With r2SCAN molecular dynamics, we obtain for one impact of a neutral 25 eV Ar atom on initially bare monoclinic HfO2(-111), after adding 10.7 HF per nm² (along the surface normal, aiming point 0.1 Å from the uppermost Hf atom, trajectory missing F 1.5 Å above the top by 1.08 Å and F 0.9 Å above the top by 1.79 Å, 0 K slab, at the instant of maximum force on the projectile) (remark: the total energy wasn't well conserved; one trajectory, not a mean) a kinetic energy carried by the projectile of 2.05 eV.
With r2SCAN molecular dynamics, we obtain for one impact of a neutral 5 eV Cl atom on Si(100)-(2×1) surface with all dimers doubly occupied by F (one per dimer atom) (polar angle 0°, aim 0.1 Å from highest Si, trajectory clearing F at 1.5 Å above the top by 0.59 Å and Si at the top by 0.10 Å, T_slab = 0 K, depth origin at the host's highest atom, positive downward) (remark: one trajectory, not a mean) a projectile KE after 90.1 fs of 1.47 eV, a projectile KE after 118 fs of 0.78 eV, a projectile KE after 197.8 fs of 0.23 eV, a projectile KE after 239.4 fs of 0.50 eV, a projectile KE after 279.4 fs of 0.34 eV and a projectile KE after 360.5 fs of 0.24 eV.
With r2SCAN molecular dynamics, we obtain for one impact of a neutral 25 eV Ar atom on rearranged form of amorphous SiO2 with OH (incident along the normal, on a line that passes 1.06 Å from O 2.2 Å below the top and 1.50 Å from Si 2.4 Å below the top, slab at 0 K, depths below the host's highest atom, negative above it) (remark: the total energy wasn't well conserved; one trajectory, not a mean; a learned potential made the glass) a projectile KE after 1.2 fs of 25.03 eV, a projectile KE after 7.1 fs of 24.90 eV, a projectile KE after 13 fs of 23.87 eV, a projectile KE after 19 fs of 19.24 eV, a projectile KE after 22.9 fs of 14.64 eV and a projectile KE after 27.1 fs of 11.07 eV.
With r2SCAN molecular dynamics, we obtain for one impact of a neutral 25 eV Ar atom on (2×1)-reconstructed Si0.5Ge0.5(100) surface with every dimer atom capped by a single Cl (polar angle 0°, aim 0.1 Å from highest Si, trajectory clearing Cl at 1.9 Å above the top by 0.64 Å and Si at the top by 0.10 Å, T_slab = 0 K, depth origin at the host's highest atom, positive downward) (remark: one trajectory, not a mean) a projectile KE after 1.2 fs of 25.01 eV, a projectile KE after 7.1 fs of 24.93 eV, a projectile KE after 13 fs of 23.98 eV, a projectile KE after 19.3 fs of 18.23 eV, a projectile KE after 25.6 fs of 7.65 eV and a projectile KE after 29.6 fs of 4.91 eV.
Calculations on one impact of a neutral 15 eV Ar atom on reconstructed clean β-Si3N4(0001) (θin = 0°, aimed 0.1 Å from the topmost atom, here N, along a line 0.10 Å from N in the top level and 1.47 Å from Si 0.6 Å below the top level, surface at 0 K, depth below the host's top atom, negative if above) with r2SCAN molecular dynamics (remark: one trajectory, not a mean) yield a projectile KE after 1.3 fs of 15.00 eV, a projectile KE after 8.9 fs of 14.79 eV, a projectile KE after 16.8 fs of 13.03 eV, a projectile KE after 25.9 fs of 6.12 eV, a projectile KE after 50.4 fs of 0.33 eV and a projectile KE after 92.4 fs of 1.22 eV.